Computed values

HfZrTiO6 in Imm2 / DFT (r2SCAN) (remark: doubtful) / electron band mass: 1.89 m_0
Na$_4$BaS$_2$Br$_2$ in P4/mmm / DFT (PBEsol) / electron band mass: 0.33 m_0
B-Ta2O5 in C2/c / vdW-DF-cx / electron band mass: 1.61 m_0
CaHgOS in P6$_3$mc / DFT (PBEsol) / electron band mass: 0.17 m_0
ScGaAl2N4 in Pm, +4.5% biaxial strain in the (010) plane / DFT (r2SCAN) / electron band mass: 0.31 m_0
YSc4InN6 in C2/m / DFT (r2SCAN) (remark: doubtful) / electron band mass: 0.40 m_0
W$_4$Se$_7$Te in P3m1 / PBE+D3(BJ) / electron band mass: 0.48 m_0
14H-SiC in P3m1, (0001) biaxial strain, ε$_∥$ = -3.6%, ε$_⊥$ = 0 / GFN1-xTB (tight binding) / electron band mass: 0.63 m_0; vs experimental value: unstrained SiC (alpha, wurtzite, P63mc): electron mass = 0.6 m_e (300 K)
InGa$_3$Te$_4$ in P3m1 / PBE+D3(BJ) (remark: doubtful: the gap is so narrow that the bands may be inverted) / electron band mass: 0.29 m_0
Cs$_3$Rb$_5$O$_4$ in R3m / DFT (r2SCAN) / electron band mass: 0.40 m_0
Cs2Al2Br3Cl3 in Fmm2, on the lattice of Cs2Tl2Br3Cl3 / DFT (LDA) (remark: doubtful: a control may not isolate what it is meant to, or may not be quite as described) / electron band mass: 0.46 m_0
Na2O in Pn-3m, on the lattice of Ag2O / DFT (PBEsol) / electron band mass: 0.23 m_0
MgLa2SiO6 in P4/mmm / DFT (PBEsol) / electron band mass: 0.55 m_0
cubic perovskite KPbBr3 in Pm-3m / DFT (LDA) / electron band mass: 0.18 m_0
YLaAl$_2$O$_6$ in P$\bar{3}$m1 / DFT (r2SCAN) / electron band mass: 0.41 m_0
HfTi$_3$O$_8$ in P2/m, under biaxial strain of -1% in the (100) plane / PBE+U (remark: doubtful) / electron band mass: 0.82 m_0
WMoO$_4$ in P$\bar{6}$m2 / LDA (VWN) / electron band mass: 0.64 m_0
bütschliite K$_2$CaC$_2$O$_6$, under biaxial strain of +3% in the (0001) plane / mBJ / electron band mass: 1.38 m_0
YLuTa2O8 in P2, +2.4% biaxial strain in the (010) plane / DFT (PBEsol) / electron band mass: 1.81 m_0
Ba$_2$LaNbO$_6$ in C2/m, under biaxial strain of -0.75% in the (010) plane / DFT (r2SCAN) / electron band mass: 0.81 m_0
ZrGeSiO$_6$ in P2 / DFT (PBEsol) / electron band mass: 0.80 m_0
Cd$_2$SSe in P3m1, under biaxial strain of +1.5% in the (11$\bar{2}$0) plane / DFT (PBEsol) / electron band mass: 0.08 m_0
Si2GeO6 in C222 / DFT (r2SCAN) / electron band mass: 0.54 m_0
HfZrGe$_2$O$_8$ in C2/m, ε_[010] = +0.5%, uniaxial / DFT (PBE) / electron band mass: 0.34 m_0
In$_2$GaAl$_4$P$_7$ in Imm2, (001) biaxial strain, ε$_∥$ = +1%, ε$_⊥$ = 0 / DFT (PBE) / electron band mass: 0.40 m_0
Na2PtH4 in I4/mmm, -1.5% biaxial strain in the (100) plane / DFT (PBEsol) / electron band mass: 0.53 m_0
HfSSe, nanosheet / GLLB-SC / electron band mass: 0.43 m_0
GeSiO$_4$ in I$\bar{4}$ / DFT (PBEsol) / electron band mass: 0.55 m_0
Cs2Pb2Br3I3 in Pmm2, on the lattice of Cs2Pb2Cl3I3 / DFT (PBE) / electron band mass: 0.20 m_0
BaSrZrSnO$_6$ in F$\bar{4}$3m / DFT (PBEsol) / electron band mass: 0.38 m_0
PtRb2Cl4 in #123 / revPBE / electron band mass: 1.26 m_0
defect chalcopyrite HgGa$_2$S$_4$ in I$\bar{4}$, +2% axial strain along [001] at fixed cross-section / DFT (PBEsol) / electron band mass: 0.18 m_0